Computed values

With DFT-PBEsol, we obtain for a neutral F vacancy in Sr2Cu2SSeF2 (P4mm) (32-atom cell) a total spin moment per cell of 0.926 Bohr magnetons and a highest spin magnetic moment among all atomic sites of 0.031 Bohr magnetons.
Calculations on the (001) surface of CaPtGa2 (Cmcm) (3.5 Å film) with DFT-PBEsol yield an E_surf of 1.23 J/m2.
Calculations on barium iridium trioxide (BaIrO3) (P6_3mc) with mBEEF (remark: doubtful: it includes the strain energy of another functional's geometry) yield an E_f of -1.80 eV per atom.
Calculations on Si-site Ru in tantalum disilicide (TaSi2) (P3_112) (substituted fraction x = 1/18) with PET-OMat-S (machine-learned potential) yield a ΔE_sub of 1.22 eV.
Calculations on Ta-site Hf in W2NbTa (P4/mmm) (substituted fraction x = 1/8) with DFT (LDA) yield an average DOS within approximately ±0.4 eV of the Fermi level of 0.776 states/eV per atom.
Calculations on Sn4Pt2Rh (R-3m) with DFT-HSE06 (remark: doubtful: it includes the strain energy of another functional's geometry) yield an E_f of -0.60 eV per atom.
Calculations on a (010)-oriented film of Co6TaTi5 (thickness ≈ 12 Å, indexed as {110} in the underlying cubic cell, Ir substituted for the outermost Co) with BLYP yield a calculated band gap Eg of 0.00 eV.
Calculations on a (100)-oriented Zn2Cd3S3Se2 surface (Imm2) (thickness t = 6.0 Å) with DFT-PBEsol yield an E_surf of 0.44 J/m2.
Calculations on a neutral Ca vacancy in Au2CaSi2 (I4/mmm) (25-atom host supercell, chemical potentials taken from the elemental phases) with PET-OMAD-S (machine-learned potential) yield a formation enthalpy of 3.33 eV.
With DFT-PBEsol, we obtain for TaGe (P213) an average DOS within approximately ±0.2 eV of the Fermi level of 0.354 states/eV per atom.
With DFT-PBEsol, we obtain for Mn substituting for Ti in TiPo (P63/mmc) (1 in 18) a lattice parameter a of 3.878 Å, a c-axis length of 7.099 Å, a mean dopant-site bond length (CN = 6) of 2.779 Å and a relative change in volume per atom of 2.525 %.
Calculations on CuNi3O (Pm-3m) with DFT-PBEsol yield an average DOS within approximately ±0.4 eV of the Fermi level of 1.077 states/eV per atom.
Calculations on a (100)-oriented zircon-type holmium vanadate surface (thickness t = 3.6 Å) with DFT-HSE06 yield a net magnetic moment μ of 0.67 μB per atom.
With DFT-PBEsol, we obtain for a (001)-oriented TaBa2N3 surface (C2/c) (thickness t = 19.7 Å) an ionization potential of 3.70 eV.
With DFT-r2SCAN, we obtain for ZnZr2O (Cmcm) a lattice parameter a of 3.240 Å, a lattice parameter b of 17.51 Å, a c-axis length of 4.346 Å, a ρ of 7.109 g/cm^3, a mean nearest-neighbour (NN) spacing of 2.322 Å and an average bond length from O to its 6 closest atoms of 2.293 Å.
With HSEsol, we obtain for Cd2CoAs2O8 (P-1) a net magnetic moment μ of 0.23 μB per atom.